First-principles data

cubic Ag3PS4 (P-43n, no. 218) was studied in r²SCAN, where its VB1–VB2 splitting equals 0.00 eV.
monoclinic Na2Sr3PuO6 (C2/m, no. 12) was studied in r²SCAN, where its ΔE to next VB (same spin) equals 0.12 eV.
monoclinic Ba8Ga2Sn (C2/m, no. 12) was studied in r²SCAN, where its g(E_F) equals 0.43 per eV per atom.
Within r2SCAN+rVV10, rhombohedral Al7Te10 (R32, no. 155) is found to have a m_e* (DOS) of 2.4 m0, a conduction band effective density of states N_c at 300 K of 9.1e+19 cm⁻³, a spacing of the two lowest CBs of 0.04 eV, an effective mass of holes of 4.0 m0, a m_h* (DOS) of 7.4 m0 and a 300 K effective density of valence-band states N_V of 5.1e+20 cm⁻³.
Within r²SCAN, orthorhombic LiCuCO3 (Ibca, no. 73) is found to have an electron effective mass m_e* along the c direction of 1.0 m0, an electron effective mass along the b axis of 3.4 m0 and a m_e*[100] of 6.8 m0.
Within r²SCAN, hexagonal CaIr3Si2 (P6/mmm, no. 191) is found to have a compression modulus of 198 GPa.
Within r2SCAN+rVV10, K3PbNp3S8 (R-3m) is found to have a mean K Bader volume of 21.7 Å³, a mean Pb Bader volume of 24.2 Å³, a mean Np Bader volume of 20.0 Å³ and a mean S Bader volume of 33.4 Å³.
Within r2SCAN+rVV10, orthorhombic La3SbSe6 (Cmc21, no. 36) is found to have an energy above the convex hull of 63 meV/atom, an atomization energy per atom of 4.95 eV/atom, a volumetric mass density of 5.56 g/cm3 and a heat of formation with spin-orbit effects included of -1.778 eV/atom.
rhombohedral RbBe2CrF8 (R-3, no. 148) was studied in r2SCAN+U, where its m_e* (DOS) equals 36 m0, its conduction band effective density of states N_c at 300 K equals 5.5e+21 cm⁻³, its energy separation to the next conduction band of the same spin equals 0.00 eV, its energy of the opposite-spin conduction band minimum above the CBM equals 0.83 eV, its m_h* (DOS) equals 24 m0 and its 300 K effective density of valence-band states N_V equals 2.9e+21 cm⁻³.
monoclinic C10H18O4 (P21/c, no. 14) was studied in r2SCAN+rVV10, where its E_form equals -0.42 eV/atom.
Within HSE06, rhombohedral Li2TlScCl6 (R-3, no. 148) is found to have a theoretical direct band gap of 5.10 eV, a theoretical band-gap energy (incl. SOC) of 4.66 eV and a theoretical smallest direct gap including spin–orbit coupling (SOC) of 4.98 eV.
Within r2SCAN+rVV10, orthorhombic CsGdMgS3 (Cmcm, no. 63) is found to have a largest sphere-integrated spin magnetic moment of 6.97 μB and an energy of the most stable non-altermagnetic spin configuration with respect to the most stable altermagnetic one of -1.8 meV per magnetic atom.
orthorhombic SrPdPt2O6 (Cmmm, no. 65) was studied in r²SCAN, where its bulk-to-shear modulus ratio equals 3.10, its speed of sound (longitudinal) equals 5.51 km s⁻¹, its speed of sound (transverse waves) equals 2.61 km s⁻¹, its average sound velocity equals 2.94 km s⁻¹, its Θ_D equals 379 K and its κ_L,min equals 1.1 W/mK.
KBa3RhO6 (R-3c) was studied in r²SCAN, where its energy above the convex hull equals 0.0 meV/atom, its atomization energy per atom equals 4.83 eV/atom and its volumetric mass density equals 5.84 g/cm3.
tetragonal Sr2CaLaIr (P4/mmm, no. 123) was studied in r²SCAN, where its Re(ε) at 633 nm equals -1.6 and its ε_2 at 633 nm equals 11.
cubic NaCaFeAmO6 (F-43m, no. 216) was studied in r2SCAN+U, where its minimum Fe–O interatomic distance equals 1.95 Å, its minimum Am–O interatomic distance equals 2.05 Å, its minimum Ca–O interatomic distance equals 2.83 Å and its minimum Na–O interatomic distance equals 2.83 Å.
orthorhombic HfNiCu (Cmmm, no. 65) was studied in r²SCAN, where its Re(ε) at 633 nm equals 11 and its ε_2 at 633 nm equals 16.
Within r²SCAN, hexagonal CaLaPt8B2 (P6/mmm, no. 191) is found to have a reflection dip wavelength λ_dip of 480 nm and a reflectivity at the dip wavelength of 47 %.
monoclinic LaFePdSb2 (P21/m, no. 11) was studied in r²SCAN, where its largest sphere-integrated spin magnetic moment equals 2.45 μB.
Within HSE06, MgUCl6 (C2/m) is found to have a theoretical direct band gap of 3.16 eV.
matteuccite (NaHSO4·H2O) was studied in r²SCAN, where its 44 component of the elastic stiffness tensor in Voigt notation equals 15.3 GPa, its 55 component of the elastic stiffness tensor in Voigt notation equals 15.1 GPa, its 66 component of the elastic stiffness tensor in Voigt notation equals 13.1 GPa, its 15 component of the elastic stiffness tensor in Voigt notation equals 8.0 GPa, its 25 component of the elastic stiffness tensor in Voigt notation equals -5.0 GPa and its 35 component of the elastic stiffness tensor in Voigt notation equals -6.4 GPa.
Within r²SCAN, LaY2Au3 (P4/mmm) is found to have a La-5d N(E_F) per eV per La atom of 1.17, a La-4f N(E_F) per eV per La atom of 0.12, an Y-4d N(E_F) per eV per Y atom of 0.66 and an Au-5d N(E_F) per eV per Au atom of 0.089.
Within r2SCAN shifted to the HSE06 gap, RbNp2F11 (Ibam) is found to have an index of refraction along a at a wavelength of 589 nm of 1.46, a n_b(589 nm) of 1.49 and a refractive index at 589 nm for light polarized along c of 1.51.
Within r2SCAN+rVV10, monoclinic CuPSe3 (C2/m, no. 12) is found to have a Cu 3d electron count per atom (filled states) of 9.6, an occupied Cu 3d band center relative to the valence band maximum of -2.59 eV, a P 3p electron count per atom (filled states) of 3.1, a Se 4p electron count per atom (filled states) of 4.4 and an occupied Se 4p band center relative to the valence band maximum of -3.09 eV.
Within r²SCAN, tetragonal Pd5AuSi (P4/mmm, no. 123) is found to have a Pd-4d N(E_F) per eV per Pd atom of 0.25, an Au-5d N(E_F) per eV per Au atom of 0.19 and a Si-3p N(E_F) per eV per Si atom of 0.27.
Within r2SCAN+rVV10 shifted to the HSE06 gap, CuCr2O7·2H2O (P21/c) is found to have a n_∞ of 2.02, an ε_inf of 4.08, a refractive index at 589 nm of 2.09, a Δn (long-wavelength limit) of 0.121, a birefringence value (Δn) at λ = 589 nm of 0.148 and an Abbe number of 18.
Within r²SCAN, monoclinic Ca3In2Sn4 (C2/m, no. 12) is found to have an In 5s electron count per atom (filled states) of 1.2, an occupied In 5s band center relative to the Fermi level of -5.95 eV, an In 5p electron count per atom (filled states) of 2.2, an occupied In 5p band center relative to the Fermi level of -3.64 eV, a Sn 5s electron count per atom (filled states) of 1.5 and an occupied Sn 5s band center relative to the Fermi level of -7.43 eV.
orthorhombic C2H6KN4O4P (Fdd2, no. 43) was studied in r2SCAN+rVV10 shifted to the HSE06 gap, where its index of refraction along a at a wavelength of 589 nm equals 1.65, its n_b(589 nm) equals 1.70 and its refractive index at 589 nm for light polarized along c equals 1.58.
Within r2SCAN+rVV10, orthorhombic La3AlSe6 (Cmc21, no. 36) is found to have a hole effective mass along the c axis of 0.56 m0, a m*_h,b of 5.5 m0 and a hole effective mass along the a axis of 6.0 m0.
Within r²SCAN, tetragonal ErRu2Si2 (I4/mmm, no. 139) is found to have an abs. cross section per particle volume (small sphere in water, 400–700 nm) of 18 μm²/μm³ and an abs. cross section per particle volume (small sphere in water, 700–1350 nm) of 8.3 μm²/μm³.
Within r²SCAN, rhombohedral Ba3Ru2IrO9 (R-3m, no. 166) is found to have a g(E_F) of 0.19 per eV per atom.
Within r²SCAN, orthorhombic ZrNiZn4 (Pmma, no. 51) is found to have an abs. cross section per particle volume (small sphere in water, 400–700 nm) of 14 μm²/μm³ and an abs. cross section per particle volume (small sphere in water, 700–1350 nm) of 4.9 μm²/μm³.